Relaxed structures from a DFT study of N on O's site next to N on O's site in GeO2 (P42/mnm)

They can include metastable forms, forms that only their symmetry keeps from distorting, and reference structures, such as a clean host or a free molecule. Many lattices were held, and may come from another functional. Learned potentials proposed many of the starting structures, and made any amorphous part.

A supercell with the defect (28 Ge, 2 N and 54 O atoms, charge +2), relaxed in r2SCAN:
84
Lattice="-4.4116 0 8.6103 -8.8233 -4.4116 0 4.4116 -8.8233 -2.8701" pbc="T T T"
Ge -4.419 -13.202 -2.835
O 0.867 -9.691 -1.477
O -0.843 -7.963 -1.457
O -5.26 -12.372 -1.412
Ge -2.198 -11.069 -1.449
O -3.534 -9.749 -1.444
O -5.123 -8.044 -1.42
Ge -2.22 -6.657 -1.436
Ge 2.206 -6.626 -1.435
O 0.853 -5.266 -1.419
Ge 0.019 -8.821 -0.06
O -5.743 -10.169 0.001
O -1.339 -10.171 -0.043
Ge -4.315 -8.91 0.044
O -3.064 -7.49 0
O 1.365 -7.471 -0.005
O -1.426 -5.725 -0.027
Ge -4.431 -4.437 -0.008
Ge -0.064 -4.443 0
O -3.05 -3.075 -0.043
O -1.301 -1.341 -0.011
O -7.527 -7.489 0.073
O -5.749 -5.832 0.099
O -0.886 -7.904 1.345
Ge -6.631 -10.977 1.421
O -5.252 -7.993 1.437
Ge -2.249 -6.581 1.431
O -3.581 -5.275 1.433
O 0.82 -5.246 1.422
O -5.282 -3.582 1.417
O -0.881 -3.54 1.431
Ge -2.217 -2.213 1.409
O -5.291 -12.41 1.485
O -3.506 -9.707 1.465
Ge -6.619 -6.609 1.517
O -7.988 -5.278 1.466
O -7.512 -11.776 2.82
Ge -0.114 -8.643 2.775
O -3.099 -3.109 2.819
O -5.734 -10.161 2.859
O -1.307 -10.128 2.865
Ge -4.401 -8.809 2.874
O -7.483 -7.478 2.899
O -3.045 -7.477 2.865
O -5.8 -5.745 2.93
O -1.372 -5.737 2.874
Ge -8.849 -4.432 2.902
Ge -4.444 -4.44 2.868
Ge -0.037 -4.383 2.866
O -7.452 -3.096 2.9
O -1.404 -1.362 2.898
Ge -2.375 -2.265 4.241
O -3.618 -0.857 4.239
Ge -6.614 -10.995 4.271
O -7.981 -9.679 4.274
O -3.538 -9.675 4.295
O -5.258 -7.959 4.306
O -9.676 -7.895 4.348
O -0.874 -7.937 4.323
Ge -6.632 -6.647 4.343
Ge -2.227 -6.605 4.315
O -3.586 -5.293 4.304
O -5.218 -3.529 4.317
Ge -6.537 -2.18 4.275
O -8.059 -5.321 4.374
O -7.457 -11.92 5.696
O -5.761 -10.193 5.716
Ge -8.784 -8.895 5.71
Ge -4.408 -8.829 5.718
O -3.061 -7.471 5.745
O -1.358 -5.746 5.746
Ge -4.423 -4.45 5.746
Ge -8.66 -4.23 5.739
O -7.371 -3.02 5.737
O -7.456 -7.532 5.752
O -5.809 -5.744 5.759
O -2.956 -3.174 5.751
N -11.208 -5.508 6.399
N -3.42 -0.658 6.894
O -8.088 -5.337 7.121
O -9.695 -3.584 7.133
O -5.23 -3.521 7.163
Ge -6.57 -2.152 7.178
Ge -10.871 -6.989 7.39

A supercell with the defect (28 Ge, 2 N and 54 O atoms, charge +2), relaxed in HSE06:
84
Lattice="-4.4116 0 8.6103 -8.8233 -4.4116 0 4.4116 -8.8233 -2.8701" pbc="T T T"
Ge -4.426 -13.194 -2.828
O 0.867 -9.688 -1.478
O -0.838 -7.968 -1.456
O -5.262 -12.373 -1.406
Ge -2.198 -11.068 -1.45
O -3.537 -9.743 -1.444
O -5.128 -8.045 -1.42
Ge -2.216 -6.659 -1.436
Ge 2.202 -6.623 -1.433
O 0.85 -5.262 -1.42
Ge 0.024 -8.822 -0.059
O -5.747 -10.17 0.003
O -1.339 -10.173 -0.044
Ge -4.315 -8.911 0.044
O -3.061 -7.488 -0.003
O 1.367 -7.466 -0.004
O -1.423 -5.732 -0.026
Ge -4.431 -4.435 -0.01
Ge -0.067 -4.445 0
O -3.044 -3.068 -0.043
O -1.302 -1.339 -0.012
O -7.52 -7.493 0.074
O -5.748 -5.838 0.103
O -0.881 -7.908 1.348
Ge -6.632 -10.974 1.423
O -5.247 -7.996 1.439
Ge -2.251 -6.583 1.431
O -3.582 -5.274 1.429
O 0.816 -5.243 1.423
O -5.281 -3.585 1.414
O -0.878 -3.542 1.43
Ge -2.215 -2.213 1.406
O -5.282 -12.41 1.487
O -3.508 -9.704 1.462
Ge -6.62 -6.608 1.518
O -7.993 -5.274 1.467
O -7.506 -11.775 2.82
Ge -0.116 -8.64 2.777
O -3.102 -3.111 2.81
O -5.738 -10.162 2.861
O -1.31 -10.128 2.863
Ge -4.401 -8.809 2.874
O -7.481 -7.474 2.9
O -3.043 -7.475 2.865
O -5.8 -5.751 2.929
O -1.375 -5.74 2.872
Ge -8.849 -4.431 2.906
Ge -4.447 -4.445 2.864
Ge -0.038 -4.383 2.865
O -7.449 -3.09 2.898
O -1.409 -1.371 2.901
Ge -2.388 -2.28 4.229
O -3.614 -0.859 4.237
Ge -6.613 -10.994 4.272
O -7.984 -9.676 4.276
O -3.54 -9.671 4.296
O -5.256 -7.962 4.308
O -9.676 -7.902 4.344
O -0.873 -7.936 4.324
Ge -6.63 -6.649 4.344
Ge -2.228 -6.603 4.314
O -3.59 -5.292 4.301
O -5.219 -3.534 4.313
Ge -6.533 -2.177 4.272
O -8.053 -5.311 4.375
O -7.458 -11.917 5.698
O -5.765 -10.195 5.716
Ge -8.786 -8.895 5.708
Ge -4.407 -8.829 5.719
O -3.057 -7.467 5.746
O -1.36 -5.748 5.747
Ge -4.423 -4.448 5.744
Ge -8.649 -4.221 5.741
O -2.957 -3.17 5.74
O -7.367 -3.012 5.737
O -7.457 -7.525 5.752
O -5.807 -5.75 5.759
N -11.233 -5.519 6.409
N -3.431 -0.658 6.899
O -8.083 -5.325 7.122
O -9.689 -3.584 7.133
O -5.228 -3.524 7.163
Ge -6.568 -2.148 7.177
Ge -10.868 -6.991 7.397

A supercell with the defect (28 Ge, 2 N and 54 O atoms, charge +2), relaxed in PBEsol:
84
Lattice="-4.4116 0 8.6103 -8.8233 -4.4116 0 4.4116 -8.8233 -2.8701" pbc="T T T"
Ge -4.413 -13.21 -2.84
O 0.862 -9.694 -1.478
O -0.836 -7.956 -1.458
O -5.252 -12.367 -1.415
Ge -2.197 -11.072 -1.449
O -3.539 -9.756 -1.446
O -5.108 -8.036 -1.419
Ge -2.221 -6.657 -1.436
Ge 2.208 -6.628 -1.435
O 0.851 -5.268 -1.418
Ge 0.021 -8.82 -0.061
O -5.746 -10.163 0
O -1.345 -10.165 -0.045
Ge -4.31 -8.914 0.044
O -3.059 -7.493 0.001
O 1.372 -7.473 -0.005
O -1.435 -5.716 -0.028
Ge -4.433 -4.438 -0.01
Ge -0.065 -4.441 0
O -3.048 -3.08 -0.043
O -1.305 -1.341 -0.01
O -7.529 -7.484 0.073
O -5.756 -5.825 0.097
O -0.883 -7.896 1.339
Ge -6.632 -10.973 1.421
O -5.246 -7.988 1.434
Ge -2.25 -6.578 1.431
O -3.586 -5.277 1.433
O 0.815 -5.246 1.422
O -5.275 -3.577 1.418
O -0.878 -3.535 1.431
Ge -2.219 -2.214 1.412
O -5.294 -12.409 1.484
O -3.509 -9.713 1.469
Ge -6.616 -6.607 1.517
O -7.991 -5.283 1.467
O -7.512 -11.774 2.82
Ge -0.122 -8.637 2.775
O -3.091 -3.109 2.826
O -5.736 -10.157 2.859
O -1.31 -10.127 2.867
Ge -4.402 -8.806 2.874
O -7.476 -7.483 2.899
O -3.037 -7.482 2.866
O -5.805 -5.738 2.932
O -1.375 -5.734 2.875
Ge -8.851 -4.43 2.9
Ge -4.441 -4.437 2.87
Ge -0.04 -4.378 2.867
O -7.446 -3.1 2.901
O -1.41 -1.355 2.899
O -3.628 -0.858 4.241
Ge -6.615 -10.993 4.27
O -7.986 -9.682 4.272
O -3.543 -9.678 4.295
O -5.252 -7.952 4.306
O -0.871 -7.935 4.325
Ge -6.632 -6.646 4.343
Ge -2.226 -6.604 4.316
O -3.592 -5.297 4.305
O -5.209 -3.521 4.318
Ge -2.372 -2.253 4.252
Ge -6.534 -2.18 4.276
O -9.668 -7.886 4.35
O -8.07 -5.332 4.373
O -7.45 -11.925 5.694
O -5.764 -10.191 5.716
Ge -8.784 -8.895 5.708
Ge -4.409 -8.828 5.717
O -3.056 -7.474 5.745
O -1.364 -5.74 5.746
Ge -4.425 -4.45 5.748
Ge -8.663 -4.237 5.737
O -7.367 -3.028 5.737
O -7.447 -7.54 5.751
O -5.818 -5.735 5.76
O -2.944 -3.183 5.755
N -11.206 -5.513 6.388
N -3.418 -0.653 6.885
O -8.101 -5.35 7.119
O -9.699 -3.588 7.13
O -5.224 -3.514 7.163
Ge -6.574 -2.153 7.179
Ge -10.867 -6.993 7.388

A supercell with the defect (28 Ge, 2 N and 54 O atoms, charge +2), relaxed in RPBE:
84
Lattice="-4.4116 0 8.6103 -8.8233 -4.4116 0 4.4116 -8.8233 -2.8701" pbc="T T T"
Ge -4.408 -13.213 -2.84
O 0.86 -9.702 -1.479
O -0.832 -7.945 -1.458
O -5.25 -12.361 -1.417
Ge -2.199 -11.074 -1.448
O -3.544 -9.765 -1.445
O -5.103 -8.024 -1.419
Ge -2.224 -6.655 -1.436
Ge 2.207 -6.628 -1.436
O 0.847 -5.277 -1.418
Ge 0.02 -8.819 -0.062
O -5.748 -10.156 0
O -1.351 -10.157 -0.044
Ge -4.31 -8.914 0.044
O -3.055 -7.501 0.003
O 1.373 -7.48 -0.005
O -1.442 -5.705 -0.029
Ge -4.435 -4.438 -0.01
Ge -0.064 -4.44 -0.001
O -3.047 -3.09 -0.043
O -1.302 -1.339 -0.012
O -7.531 -7.483 0.069
O -5.766 -5.812 0.095
O -0.879 -7.889 1.34
Ge -6.633 -10.972 1.421
O -5.246 -7.979 1.433
Ge -2.248 -6.578 1.432
O -3.591 -5.286 1.434
O 0.814 -5.248 1.422
O -5.271 -3.567 1.42
O -0.876 -3.528 1.432
Ge -2.219 -2.214 1.414
O -5.303 -12.41 1.486
O -3.515 -9.721 1.471
Ge -6.615 -6.606 1.516
O -7.993 -5.289 1.466
O -7.516 -11.774 2.821
Ge -0.118 -8.643 2.775
O -3.082 -3.116 2.831
O -5.738 -10.15 2.859
O -1.311 -10.125 2.868
Ge -4.403 -8.805 2.874
O -7.473 -7.49 2.898
O -3.032 -7.49 2.866
O -5.812 -5.726 2.933
O -1.376 -5.726 2.877
Ge -8.854 -4.429 2.9
Ge -4.439 -4.435 2.871
Ge -0.041 -4.374 2.868
O -7.447 -3.111 2.904
O -1.412 -1.345 2.897
O -3.63 -0.863 4.239
Ge -6.615 -10.991 4.27
O -7.99 -9.686 4.273
O -3.546 -9.687 4.295
O -5.248 -7.941 4.305
O -0.864 -7.936 4.327
Ge -6.635 -6.643 4.343
Ge -2.225 -6.605 4.316
O -3.595 -5.305 4.307
O -5.202 -3.511 4.319
Ge -6.535 -2.182 4.277
Ge -2.365 -2.247 4.259
O -9.662 -7.869 4.355
O -8.088 -5.35 4.375
O -7.447 -11.933 5.693
O -5.767 -10.183 5.717
Ge -8.784 -8.893 5.71
Ge -4.41 -8.828 5.717
O -3.052 -7.483 5.744
O -1.367 -5.732 5.746
Ge -4.425 -4.449 5.749
Ge -8.673 -4.246 5.737
O -7.367 -3.043 5.736
O -7.439 -7.55 5.752
O -5.827 -5.721 5.76
O -2.942 -3.187 5.76
N -11.175 -5.502 6.368
N -3.399 -0.663 6.876
O -8.119 -5.368 7.117
O -9.697 -3.577 7.131
O -5.219 -3.505 7.163
Ge -6.576 -2.156 7.178
Ge -10.869 -6.985 7.382
